Calculated properties

Formula	Case	Method	Remark	Result
W (110), bare	reaction Ru(EtCp)2 → C14H17Ru* + H* (by C-H scission; Ru(EtCp)2 = bis(ethylcyclopentadienyl)ruthenium) at a full inhibitor layer of aniline (bound by aniline → C6H6N* + ½ H2; 2.7 per nm²), less one molecule per cell,, 10 Pa gas pressure, 1.48 nm² cell	transition-state theory on r2SCAN+rVV10	not checked against measurements; a higher saddle may lie on the way; a spectator ligand has slipped on or left its metal; an unconfirmed saddle; assumes that the H is carried off; with estimated vibrations	base-10 logarithm of the per-site net rate in s⁻¹ at 150 °C, assuming no competing reactions 4.1; base-10 logarithm of the per-site net rate in s⁻¹ at 250 °C, assuming no competing reactions 3.5; base-10 logarithm of the per-site net rate in s⁻¹ at 350 °C, assuming no competing reactions 2.8
amorphous Si3N4 with surface densities of 4.3 NH2 and 4.3 NH per nm²	reaction C8H18O3P* + H2O → OctPO3H2 + OH* at a full inhibitor layer of octylphosphonic acid (bound by OctPO3H2 + NH2* → PC8H18O3* + NH3; 4.3 per nm²), 10 Pa gas pressure, 1.16 nm² cell	transition-state theory on ωB97M-V//r2SCAN+rVV10	r2SCAN+rVV10 missed its lab check on layers' densities and losses; its edge-sharing tetrahedra may be unusually reactive; one patch of a glass that a learned potential made; the slab has a lower form	base-10 logarithm of the per-site net rate in s⁻¹ at 150 °C, assuming no competing reactions -15.6; base-10 logarithm of the per-site net rate in s⁻¹ at 250 °C, assuming no competing reactions -10.5; base-10 logarithm of the per-site net rate in s⁻¹ at 350 °C, assuming no competing reactions -7.9; base-10 logarithm of the per-site net rate in s⁻¹ at 450 °C, assuming no competing reactions -6.5
amorphous HfO2 with 6.7 OH per 100 Å² of surface	reaction O-H* + ZrCl4 → O-ZrCl3* + HCl at a full inhibitor layer of aniline (bound by aniline + OH* → C6H6N* + H2O; 4.2 per nm²), 10 Pa gas pressure, 1.19 nm² cell	transition-state theory on rev-vdW-DF2//r2SCAN+rVV10	not checked against measurements; one patch of a glass that a learned potential made; with estimated vibrations	base-10 logarithm of the per-site net rate in s⁻¹ at 150 °C, assuming no competing reactions -11.4; base-10 logarithm of the per-site net rate in s⁻¹ at 250 °C, assuming no competing reactions -9.6; base-10 logarithm of the per-site net rate in s⁻¹ at 350 °C, assuming no competing reactions -8.3
Co (0001), bare	reaction [C6H5N]H* + CoCp(CO)2 → [C6H5N]Co(CO)2* + CpH (CoCp(CO)2 = dicarbonyl(cyclopentadienyl)cobalt) at a full inhibitor layer of aniline (bound by aniline → C6H6N* + ½ H2; 2.0 per nm²), less one molecule per cell,, 10 Pa gas pressure, 1.47 nm² cell	transition-state theory on r2SCAN+rVV10	not checked against measurements; a structure isn't fully relaxed; other bonds change too; the product can fall back, so it assumes a further step that takes 1 s; with estimated vibrations	base-10 logarithm of the per-site net rate in s⁻¹ at 150 °C, assuming no competing reactions -7.3; base-10 logarithm of the per-site net rate in s⁻¹ at 250 °C, assuming no competing reactions -3.4; base-10 logarithm of the per-site net rate in s⁻¹ at 350 °C, assuming no competing reactions -0.4
pristine TiN(100)	reaction MoO2Cl2 → MoO2Cl* + Cl* at a full inhibitor layer of iodoethane (bound by EtI → C2H5* + I*; 1.7 per nm²), 10 Pa gas pressure, 1.78 nm² cell	transition-state theory on optB88-vdW//r2SCAN+rVV10	not checked against measurements; the product can fall back, so it assumes a further step that takes 1 s; with estimated vibrations	base-10 logarithm of the per-site net rate in s⁻¹ at 250 °C, assuming no competing reactions -1.5; base-10 logarithm of the per-site net rate in s⁻¹ at 400 °C, assuming no competing reactions -1.0; base-10 logarithm of the per-site net rate in s⁻¹ at 550 °C, assuming no competing reactions -0.6
amorphous SiO2 with 4.1 OH per 100 Å² of surface	reaction O-H* + MoCl5 → O-MoCl4* + HCl at a full inhibitor layer of (dimethylamino)dimethyl(3,3,3-trifluoropropyl)silane (bound by SiMe2(C2H4CF3)(NMe2) + H* → SiC5H10F3* + C2H7N; 2.1 per nm²), less one molecule per cell,, 10 Pa gas pressure, 1.45 nm² cell	transition-state theory on optB88-vdW//r2SCAN+rVV10	not checked against measurements; one patch of a glass that a learned potential made; the slab has a lower form; with estimated vibrations	base-10 logarithm of the per-site net rate in s⁻¹ at 250 °C, assuming no competing reactions 1.5; base-10 logarithm of the per-site net rate in s⁻¹ at 400 °C, assuming no competing reactions 1.0; base-10 logarithm of the per-site net rate in s⁻¹ at 550 °C, assuming no competing reactions 0.7
Ru (0001), bare	reaction Hf(NMe2)4 → C8H23HfN4* + H* (by C-H scission; Hf(NMe2)4 = tetrakis(dimethylamido)hafnium) at a full inhibitor layer of diethyl disulfide (bound by Et2S2 → 2 C2H5S*; 2.5 per nm²), less one molecule per cell,, 10 Pa gas pressure, 1.57 nm² cell	transition-state theory on rev-vdW-DF2//r2SCAN+rVV10	not checked against measurements; an unconfirmed saddle; assumes that the H is carried off; no path to this product was searched; with estimated vibrations	base-10 logarithm of the per-site net rate in s⁻¹ at 150 °C, assuming no competing reactions -1.9; base-10 logarithm of the per-site net rate in s⁻¹ at 250 °C, assuming no competing reactions -2.8; base-10 logarithm of the per-site net rate in s⁻¹ at 350 °C, assuming no competing reactions -3.4
bare Cu(111)	reaction [C3H2N2]H* + HfCl4 → [C3H2N2]HfCl3* + HCl at a full inhibitor layer of imidazole (bound by imidazole → C3H3N2* + ½ H2; 6.1 per nm²), less one molecule per cell,, 1.48 nm² cell, gas at 10 Pa	transition-state theory on rev-vdW-DF2//r2SCAN+rVV10	not checked against measurements; with estimated vibrations	base-10 logarithm of the per-site net rate in s⁻¹ at 150 °C, assuming no competing reactions -12.8; base-10 logarithm of the per-site net rate in s⁻¹ at 250 °C, assuming no competing reactions -10.4; base-10 logarithm of the per-site net rate in s⁻¹ at 350 °C, assuming no competing reactions -8.7
amorphous Al2O3 with 7.2 OH per 100 Å² of surface	reaction GaCl3 → GaCl2* + Cl* at a full inhibitor layer of aniline (bound by aniline + OH* → C6H6N* + H2O; 4.5 per nm²), 10 Pa gas pressure, 1.11 nm² cell	transition-state theory on rev-vdW-DF2//r2SCAN+rVV10	not checked against measurements; in the adsorbed product the ligand only bridges to the surface; one patch of a glass that a learned potential made; the product can fall back, so it assumes a further step that takes 1 s; the slab has a lower form; with estimated vibrations	base-10 logarithm of the per-site net rate in s⁻¹ at 150 °C, assuming no competing reactions -17.9; base-10 logarithm of the per-site net rate in s⁻¹ at 250 °C, assuming no competing reactions -17.1; base-10 logarithm of the per-site net rate in s⁻¹ at 350 °C, assuming no competing reactions -16.5
H/Si0.5Ge0.5(100)-(2×1) (two H per dimer, one on each atom)	reaction Si-H* + MoCl5 → Si-Cl* + MoHCl4, 10 Pa gas pressure, 1.22 nm² cell	transition-state theory on rev-vdW-DF2//r2SCAN+rVV10	this method missed its lab check on sticking probabilities; one random arrangement of the alloy; the saddle may be that of another motion; with estimated vibrations	base-10 logarithm of the per-site net rate in s⁻¹ at 150 °C, assuming no competing reactions 1.2; base-10 logarithm of the per-site net rate in s⁻¹ at 250 °C, assuming no competing reactions 0.9; base-10 logarithm of the per-site net rate in s⁻¹ at 350 °C, assuming no competing reactions 0.7; base-10 logarithm of the per-site net rate in s⁻¹ at 450 °C, assuming no competing reactions 0.5
2×1-reconstructed Si(100) with both atoms of each dimer terminated by one H apiece	reaction Si-H* + Ru(tmm)(CO)3 → Si-Ru(CO)3(tmm·H)* (Ru(tmm)(CO)3 = tricarbonyl(trimethylenemethane)ruthenium), 10 Pa gas pressure, 1.18 nm² cell	transition-state theory on rev-vdW-DF2//r2SCAN+rVV10	this method missed its lab check on sticking probabilities; from a constrained structure, not a true saddle; with estimated vibrations	base-10 logarithm of the per-site net rate in s⁻¹ at 350 °C, assuming no competing reactions -8.8; base-10 logarithm of the per-site net rate in s⁻¹ at 450 °C, assuming no competing reactions -7.5
bare C54-TiSi2(001) slab	reaction [C2H5O]* + MoO2Cl2 → Cl* + [C2H5O]MoO2Cl at a full inhibitor layer of ethanol (bound by EtOH → C2H5O* + H*; 5.1 per nm²), 10 Pa gas pressure, 1.57 nm² cell	transition-state theory on optB88-vdW//r2SCAN+rVV10	not checked against measurements; from a constrained structure, not a true saddle; other bonds change too; the slab has a lower form; the top may be a constrained point on the way into the layer; with estimated vibrations	base-10 logarithm of the per-site net rate in s⁻¹ at 250 °C, assuming no competing reactions -2.0; base-10 logarithm of the per-site net rate in s⁻¹ at 400 °C, assuming no competing reactions -2.1; base-10 logarithm of the per-site net rate in s⁻¹ at 550 °C, assuming no competing reactions -2.1
hydroxylated (0001) surface of hexagonal La2O3 with 10.0 OH groups per nm²	reaction [C6H6N]* + Ru(EtCp)2 → EtCp* + [C6H6N]Ru(EtCp) (Ru(EtCp)2 = bis(ethylcyclopentadienyl)ruthenium) at a full inhibitor layer of aniline (bound by aniline + OH* → C6H6N* + H2O; 3.3 per nm²), less one molecule per cell,, 10 Pa gas pressure, 1.20 nm² cell	transition-state theory on optB88-vdW//r2SCAN+rVV10	not checked against measurements; from a constrained structure, not a true saddle; the constraint may raise the top; the slab has a lower form; the surface has many forms, and lower ones may exist; the true top may be higher; with estimated vibrations	base-10 logarithm of the per-site net rate in s⁻¹ at 150 °C, assuming no competing reactions -37.7; base-10 logarithm of the per-site net rate in s⁻¹ at 250 °C, assuming no competing reactions -30.8; base-10 logarithm of the per-site net rate in s⁻¹ at 350 °C, assuming no competing reactions -26.1
Mo (110), bare	reaction MoO2Cl2 → MoO2Cl* + Cl* at a full inhibitor layer of octylphosphonic acid (bound by OctPO3H2 → PC8H18O3* + ½ H2; 5.9 per nm²), 10 Pa gas pressure, 1.54 nm² cell	transition-state theory on optB88-vdW//r2SCAN+rVV10	not checked against measurements; from a constrained structure, not a true saddle; its electronic state is in doubt; the final products' energy is unknown; the inhibitors move aside, over an unknown barrier; the top may be a constrained point on the way into the layer; with estimated vibrations	base-10 logarithm of the per-site net rate in s⁻¹ at 250 °C, assuming no competing reactions -62.7; base-10 logarithm of the per-site net rate in s⁻¹ at 400 °C, assuming no competing reactions -48.9; base-10 logarithm of the per-site net rate in s⁻¹ at 550 °C, assuming no competing reactions -40.1
disordered RuO2 layer on Ru(0001), with 3.8 OH per nm² (a model of ruthenium's native oxide)	reaction O-H* + Hf(NMe2)4 → O-Hf(NMe2)3* + HNMe2 (Hf(NMe2)4 = tetrakis(dimethylamido)hafnium) at a full inhibitor layer of acetylacetone (enol) (bound by Hacac + OH* → C5H7O2* + H2O; 2.5 per nm²), less one molecule per cell,, 10 Pa gas pressure, 1.57 nm² cell	transition-state theory on rev-vdW-DF2//r2SCAN+rVV10	not checked against measurements; an unconfirmed saddle; its electronic state is in doubt; one patch of a glass that a learned potential made; other bonds change too; with estimated vibrations	base-10 logarithm of the per-site net rate in s⁻¹ at 150 °C, assuming no competing reactions 4.1; base-10 logarithm of the per-site net rate in s⁻¹ at 250 °C, assuming no competing reactions 3.9; base-10 logarithm of the per-site net rate in s⁻¹ at 350 °C, assuming no competing reactions 2.9
amorphous MoO3 with 4.1 OH per nm² (a model of molybdenum's native oxide)	reaction RuCp2 → Ru(C5H5)* + C5H5* (RuCp2 = bis(cyclopentadienyl)ruthenium), 1.46 nm² cell, gas at 10 Pa	transition-state theory on optB88-vdW//r2SCAN+rVV10	r2SCAN+rVV10 missed its lab check on sticking probabilities; a higher saddle may lie on the way; a lower path may exist; a structure isn't fully relaxed; an electron probably moves on adsorption; its electronic state is in doubt; one patch of a glass that a learned potential made; the adsorbed molecule is an ion; the path was followed in a higher electronic state; the product can fall back, so it assumes a further step that takes 1 s; the saddle covers only part of the step; with estimated vibrations	base-10 logarithm of the per-site net rate in s⁻¹ at 150 °C, assuming no competing reactions -30.4; base-10 logarithm of the per-site net rate in s⁻¹ at 250 °C, assuming no competing reactions -26.3; base-10 logarithm of the per-site net rate in s⁻¹ at 350 °C, assuming no competing reactions -24.2; base-10 logarithm of the per-site net rate in s⁻¹ at 450 °C, assuming no competing reactions -22.6
OH-terminated a-WO3 (4.1 OH/nm²) as a model for tungsten native oxide	reaction O-[C6H11]* + HfCl4 → O-HfCl3* + [C6H11]Cl at a full inhibitor layer of 3-hexyne (bound by hexyne + H* → C6H11*; 2.7 per nm²), 10 Pa gas pressure, 1.46 nm² cell	transition-state theory on HSE06-D3(BJ)//r2SCAN+rVV10	not checked against measurements; from a constrained structure, not a true saddle; one patch of a glass that a learned potential made; the separated products may be too high; with estimated vibrations	base-10 logarithm of the per-site net rate in s⁻¹ at 150 °C, assuming no competing reactions -18.5; base-10 logarithm of the per-site net rate in s⁻¹ at 250 °C, assuming no competing reactions -15.1; base-10 logarithm of the per-site net rate in s⁻¹ at 350 °C, assuming no competing reactions -12.8